Simulation summary

crystal & symmetry & system & theory & result \\
\hline
In2BP2As & I-4m2 & - & PET-OMat-S (machine-learned potential) & elastic tensor component C11 106.5 GPa; elastic tensor component C12 46.09 GPa; elastic tensor component C13 57.83 GPa; elastic tensor component C33 125.4 GPa; elastic tensor component C44 -5.24 GPa \\
Pb3CdSSe3 & P4mm & +1% biaxial strain in (001), no Poisson relaxation & r2SCAN & mean nearest-neighbour distance 2.886 Å; smallest first-neighbour distance of cadmium 2.715 Å; distance from cadmium to the furthest atom in its first coordination sphere 3.049 Å \\
C12H10Cl2HgN2O4 & P-1 & - & PBEsol+D3(BJ) & computed band gap 2.2 eV \\
MnSeO4 & Cmcm & - & r2SCAN & magnetic moment 0.8 Bohr magnetons per atom \\